DFT results

Q: What does PET-OMat-S (machine-learned potential) give for WMoN(110) surface (space group P2/m) (film thickness 9.9 Å)?
A: The surface energy is 2.21 J/m2.